Computed values

hybrid DFT (HSE06) predicts that the (W$_\text{Hf}$–N$_\text{O}$) defect complex in ordered Hf$_{0.5}$Zr$_{0.5}$O$_{2}$ (space group #7) (polar orthorhombic phase, Hf and Zr in alternate (001) planes, charge -1, spin 1, on the O site with 2 Hf and 2 Zr at a mean 2.19 Å, about C1 symmetry, nucleus: Zr with 7 O at 2.04 to 2.25 Å, 3.44 Å from the atom with the most spin) (remark: hardly checked against measurements for such a metal; the isotropic part is numerically unsure by about 3 MHz; the isotropic part lacks core polarization) has a principal ⁹¹Zr hyperfine value (smallest in size) of -5.59 MHz, a principal ⁹¹Zr hyperfine value (middle in size) of -6.14 MHz and a principal ⁹¹Zr hyperfine value (largest in size) of -6.75 MHz.
hybrid DFT (HSE06) gives the (Sc$_\text{Zr}$–Al$_\text{Zr}$) defect complex in monoclinic ZrO$_{2}$ (space group #14) (charge -1, spin 1/2, about C1 symmetry, nucleus: Zr with 7 O at 2.05 to 2.30 Å, 4.76 Å from the atom with the most spin) (remark: this charge is never the stable one; the isotropic part is numerically unsure by about 3 MHz; the isotropic part lacks core polarization) a principal ⁹¹Zr hyperfine value (smallest in size) of 0.16 MHz, a principal ⁹¹Zr hyperfine value (middle in size) of 0.23 MHz and a principal ⁹¹Zr hyperfine value (largest in size) of -1.17 MHz.